## AgTiZrHf [P4mm]
r2SCAN results
size of the Zr NMR quadrupolar coupling CQ: 8.82 MHz
highest nuclear quadrupole resonance frequency of zirconium: 2.65 MHz
Vzz(Ti): 0.19 ×10²¹ V/m²
EFG asymmetry (Ti): 0.00
size of the Ti NMR quadrupolar coupling CQ: 1.14 MHz
highest nuclear quadrupole resonance frequency of titanium: 0.244 MHz